Cs<sub>3</sub>Bi<sub>2</sub> [C2/c] / r2SCAN / density of states within about 0.4 eV of the Fermi level: 0.902 states/eV per atom
CaZn<sub>4</sub>Ge<sub>3</sub> [P4/mmm], substitutional gallium on the germanium site (GaGe) (5-fold site), on 1 of 12 sublattice sites / PBEsol / substitution energy: -0.23 eV
Rb<sub>2</sub>AsOF<sub>5</sub> [I4mm], (100) surface plane, 8.9 Å thick film / PBEsol+D3(BJ) / ionization potential: 5.96 eV
Bi<sub>2</sub>O<sub>2</sub>Se [C2/c], (100) surface plane, 16.5 Å thick film / HSE06 / ionization potential: 4.89 eV [experimental value: Bi2O2Se (I4/mmm): ionisation energy = 5.1 eV (n-type, valence band level)]
CaOCl [C2/m], 2D form, 2 ML / HISS / electron affinity: 2.95 eV
LiSnS<sub>2</sub> [R-3m] / MS2 / density of states within about 0.4 eV of the Fermi level: 0.352 states/eV per atom
Tl2Pb2Se3 [C2/m], (110) surface, 4.1 Å film / HISS / electron affinity: 3.22 eV
VMo [Pm-3m] / vdW-DF3-opt2 / elastic constant C44: 53.11 GPa / Poisson's ratio (Hill average): 0.357 / longitudinal speed of sound in a polycrystal: 6.249 km/s / transverse speed of sound in a polycrystal: 2.950 km/s / elastic Debye temperature: 408.4 K
Ca<sub>6</sub>Mg<sub>5</sub>Al [Immm], (001) surface plane, 8.2 Å thick film / PBEsol / density of states within about 0.2 eV of the Fermi level: 0.909 states/eV per atom
Ba<sub>3</sub>Sr<sub>2</sub>Ca [Cmmm], neutral strontium interstitial (Sr<sub>i</sub>), 24 atoms per supercell, pure elements as reference / HSE06 (remark: doubtful: it includes the strain energy of another functional's geometry) / formation energy: 1.22 eV
Sr<sub>3</sub>Pt<sub>4</sub>Zn<sub>4</sub> [I-43m] / r2SCAN / lattice constant a: 7.797 Å
Zr<sub>2</sub>TiSn<sub>2</sub>Se<sub>10</sub> [P3m1], neutral titanium on the zirconium site (TiZr) (site 2 of 2), 45-atom supercell / LDA / calculated gap between filled and empty levels: 0.018 eV